vdW-DF3-opt1 run on A15 V3Pd (space group Pm-3n), Si substituting for Pd, 12.5% Si finished: density of electronic states g(E) within roughly 0.4 eV on either side of the Fermi level = 1.190 states/eV per atom
r²SCAN+SOC run on C54 TiSi2 (space group Fddd), Pb substituting for Si, 1 in 24 finished: density of electronic states g(E) within roughly 0.4 eV on either side of the Fermi level = 0.357 states/eV per atom
DFT (PBEsol) run on KNbO3 (space group Pm), zirconium atom occupying a potassium lattice site, 1 in 6 finished: substitution energy = -0.20 eV
HISS run on Sc4PSe2S (space group P2/m), neutral phosphorus-on-selenium antisite (site 1 of 2), 32-atom cell finished: density of electronic states g(E) within roughly 0.4 eV on either side of the Fermi level = 0.343 states/eV per atom
r2SCAN meta-GGA run on Sr5MgIn4 (space group P4/mmm) finished: formation energy from the elements = -0.45 eV atom⁻¹
r²SCAN+D3(BJ) run on In2Po5, zinc atom occupying an indium lattice site in a sheet, 1 in 10 finished: E_vac − EF = 4.98 eV
r2SCAN meta-GGA run on Fe3Co2Ni3B4 (space group Cm) finished: total magnetic moment per atom = 0.87 μ_B/atom
r2SCAN meta-GGA run on Sc4Au3Sn(10-10) slab (space group R-3m), 5.6 Å film finished: density of electronic states g(E) within roughly 0.2 eV on either side of the Fermi level = 0.588 states/eV per atom